First-principles data

| compound | space group | case | theory | remark | result | lab value |
|---|---|---|---|---|---|---|
| Ni3Sb | Pm-3n | neutral Sb-site vacancy, Sb-rich limit, 32-atom supercell | HSE06 | doubtful: it includes the strain energy of another functional's geometry | formation energy 4.57 eV | - |
| PdAuIn2 | Fm-3m | - | TM | - | density of states within about 0.2 eV of the Fermi level 0.246 states/eV per atom; mean Fermi velocity 11.64 10⁵ m/s | - |
| Ti4P3 | I-43d | neutral Ti interstitial, 28-atom cell, P-rich | rVV10 | - | formation energy 5.92 eV | - |
| SnSSe | P6_3mc | freestanding sheet, number of layers: 1 | r²SCAN+D3(BJ) | - | mean electron effective mass 0.34 electron masses | - |
| MgAuZn2 | I-4m2 | - | AM05 | - | lowest optical phonon at the zone centre (negative if imaginary) 121.4 cm⁻¹ | - |
| Cd2GeSe4 | I-42m | - | r²SCAN+rVV10 | - | mean electron effective mass 0.18 electron masses | - |
| Ni6Sb | P4/mmm | neutral antisite Ni on the Sb sublattice, calculated in a cell of 28 atoms | r²SCAN | - | mean outward shift of the defect site's first shell of neighbours -0.045 Å; largest shift of a host atom 0.045 Å | - |
| ZnVO3 | P-1 | (001) face, d_slab = 10.0 Å | PBEsol | - | net magnetic moment 0.20 μB per atom | - |
| In7GaSe4S4 | P3m1 | Sb replacing S (site 2 of 4), sublattice concentration 1/12 | r²SCAN+D3(BJ) | - | substitution energy 2.51 eV | - |
| BaMnRhAsP | C222_1 | - | PBEsol | - | density of states within about 0.4 eV of the Fermi level 0.643 states/eV per atom; energy of mixing from BaMnRhP2 and BaMnRhAs2 in the I-4m2 structure 7.414 meV/atom | - |
| BaCuO2 | P3_121 | neutral He at an interstitial site, 36-atom cell, chemical potentials of the pure elements | SevenNet-0 (machine-learned potential) | - | formation energy -0.38 eV | - |
| SnS2 | R-3m | freestanding sheet, number of layers: 1 | HSE12s | - | ionization potential 7.49 eV | SnS2 (P-3m1): ionisation energy 6.44 eV (single crystal, 300 K, slight surface contamination, possible band bending, XPS) |
| La3Au8Al3 | P-1 | neutral antisite Au on the Al sublattice (8-fold site), 28-atom cell, chemical potentials of the pure elements | PET-OMat-S (machine-learned potential) | - | formation energy 0.84 eV | - |
| WMoS4 | P-6m2 | neutral H interstitial, 24-atom cell, from the pure elements | rVV10 | - | formation energy 1.64 eV | - |
| CsCdZn3As3 | Pmm2 | neutral As-site vacancy (next to 2 Cd and 2 Zn), calculated in a cell of 32 atoms | r²SCANh | - | calculated widest gap near the Fermi level 0.512 eV; calculated gap between filled and empty levels 0.000 eV | - |
| β-As2Te3 | R-3m | Si replacing Te (3-fold site), sublattice concentration 1/21 | r²SCAN+rVV10 | - | mean distance from the doped site to its 3 nearest neighbours 2.531 Å; change in volume per atom -1.678 % | - |